(010)-oriented Sr<sub>3</sub>PdCu surface (space group No. 11), film thickness 8.3 Å by HSE06 hybrid DFT => calculated electronic band gap 0.0 eV
FeB (iron monoboride) (space group No. 63), Mn<sub>Fe</sub> center, substituted fraction x = 1/12 by HSE06 hybrid DFT => mean density of states in a window of roughly ±0.4 eV centred on E<sub>F</sub> 0.277 states/eV per atom, degree of spin polarisation around E<sub>F</sub> -12.26 %, M<sub>tot</sub> per cell 31.48 μ_B, highest spin magnetic moment among all atomic sites 3.057 μ_B
AgTl3Te2 (space group P21/c), neutral Te-on-Ag antisite, 24-atom cell by HSE06 hybrid DFT => calculated largest eigenvalue gap in the neighborhood of the Fermi level 0.542 eV, calculated energy gap between occupied and unoccupied states 0.000 eV
(001)-oriented Hf<sub>2</sub>NiC surface (space group No. 63), film thickness 6.7 Å by DFT (PBEsol) => mean density of states in a window of roughly ±0.2 eV centred on E<sub>F</sub> 0.606 states/eV per atom
D022 VPd<sub>3</sub>, Mo<sub>V</sub> center, with 20% molybdenum by LDA+SOC => mean density of states in a window of roughly ±0.4 eV centred on E<sub>F</sub> 0.944 states/eV per atom, M<sub>tot</sub> per cell 1.522 μ_B, highest spin magnetic moment among all atomic sites 0.367 μ_B, max. abs. orbital moment on a single atom 0.007 μ_B
Mg<sub>2</sub>Cd<sub>3</sub>S<sub>3</sub>Se<sub>2</sub> (space group No. 8), N<sub>S</sub> center (next to 1 Cd and 3 Mg), substituted fraction x = 1/9 by HSE06 hybrid DFT (remark: doubtful: the run may have ended in a false, metastable or unconverged electronic or spin state) => calculated largest eigenvalue gap in the neighborhood of the Fermi level 2.101 eV, M<sub>tot</sub> per cell 0.000 μ_B, highest spin magnetic moment among all atomic sites 0.056 μ_B
MoP<sub>2</sub> (molybdenum diphosphide) (space group No. 36), In<sub>Mo</sub> center, with 8.33% indium by r2SCAN meta-GGA => cell length a 3.205 Å, length of lattice vector b 11.27 Å, cell length c 5.027 Å, ⟨d⟩ from the doped site to its 7 NNs 2.676 Å, volume change per atom 2.508 %
Rb2CaZn2Se4 (space group C2/m) by HSE06 hybrid DFT => calculated largest eigenvalue gap in the neighborhood of the Fermi level 2.798 eV, calculated energy gap between occupied and unoccupied states 2.798 eV
Cd<sub>2</sub>HgS<sub>2</sub>Se (space group No. 36) by DFT (PBEsol) => orientationally averaged effective hole mass (harmonic average) 0.142 m_0, G<sub>H</sub> 16.05 GPa, isotropic Young's modulus in the Voigt–Reuss–Hill (VRH) scheme 44.04 GPa, Hill-averaged Poisson ratio 0.372, polycrystalline P-wave velocity 3.612 km/s
PtCu3 (space group Pm-3m), Li substituting for Cu, 1 in 24 by PET-OMat-S (machine-learned potential) => ΔE<sub>sub</sub> -0.6 eV
RbCuO<sub>2</sub> (space group No. 15), Cs<sub>Rb</sub> center, substituted fraction x = 1/8 by r2SCAN meta-GGA => ΔE<sub>sub</sub> 0.0 eV
paramontroseite vanadium(IV) oxide, Bi<sub>V</sub> center, substituted fraction x = 1/8 by DFT (PBEsol) => mean density of states in a window of roughly ±0.4 eV centred on E<sub>F</sub> 0.485 states/eV per atom, degree of spin polarisation around E<sub>F</sub> 77.96 %, M<sub>tot</sub> per cell 6 μ_B, highest spin magnetic moment among all atomic sites 0.872 μ_B
Ti<sub>2</sub>WMoTe<sub>8</sub> (space group No. 187), neutral Te<sub>W</sub> center, relative to the pure elements, supercell of 48 atoms by DFT-LDA (remark: doubtful: it includes the strain energy of another functional's geometry) => energy of formation 2.1 eV
PtAgCu<sub>2</sub> (space group No. 166) by EAM (force field) => G<sub>H</sub> 42.15 GPa, isotropic Young's modulus in the Voigt–Reuss–Hill (VRH) scheme 114.7 GPa, elastic tensor component C<sub>11</sub> 220.6 GPa, elastic tensor component C<sub>12</sub> 116.0 GPa, elastic tensor component C<sub>13</sub> 87.33 GPa, elastic tensor component C<sub>33</sub> 217.6 GPa
(001)-oriented cubic calcium zirconium hexafluoride surface (space group No. 225), film thickness 12.8 Å by WC => electron affinity χ 2.8 eV
InAlSe2 (space group I4/mcm) by DFT (PBEsol) => volume 25 Å^3/atom
LaZrGe (space group No. 129), neutral v<sub>Ge</sub> center, relative to the pure elements, supercell of 24 atoms by vdW-DF3-opt2 (remark: doubtful: it includes the strain energy of another functional's geometry) => energy of formation 3.3 eV
V<sub>2</sub>O<sub>3</sub> (divanadium trioxide) (space group No. 148) by r2SCAN meta-GGA (remark: doubtful: it relaxed to a cell whose proportions differ from the given one's by over 8%) => mean density of states in a window of roughly ±0.2 eV centred on E<sub>F</sub> 0.366 states/eV per atom, degree of spin polarisation around E<sub>F</sub> 100 %, highest spin magnetic moment among all atomic sites 1.813 μ_B; vs experiment: V2O3 (phase not stated): ordered moment = 1.2 μB (for V, antiferromagnetic insulating phase)
(10-11)-oriented La<sub>4</sub>ZnAl<sub>2</sub> surface (space group No. 166), film thickness 8.9 Å by HISS => calculated electronic band gap 0.0 eV
(001)-oriented NiBiSe surface (space group No. 198), film thickness 12.3 Å by r2SCAN+rVV10 => work function φ 4.5 eV
AtCl<sub>3</sub> (space group No. 36), Br<sub>Cl</sub> center (site 3 of 3), substituted fraction x = 1/24 by r2SCAN+D4 => calculated largest eigenvalue gap in the neighborhood of the Fermi level 1.543 eV, calculated energy gap between occupied and unoccupied states 1.543 eV
Sc<sub>3</sub>Co<sub>2</sub>Ga (space group No. 123), neutral Sc<sub>Ga</sub> center, simulation box of 24 atoms by DFT (PBEsol) => mean density of states in a window of roughly ±0.4 eV centred on E<sub>F</sub> 0.758 states/eV per atom, degree of spin polarisation around E<sub>F</sub> 7.91 %, highest spin magnetic moment among all atomic sites 0.500 μ_B
VZn2CdGa3 (space group C2/m) by HSE06 hybrid DFT => ΔH<sub>f</sub> -0.1 eV/atom
(10-10)-oriented Cs<sub>2</sub>PbF<sub>6</sub> surface (space group No. 164), film thickness 11.1 Å by DFT-LDA => electron affinity χ 3.7 eV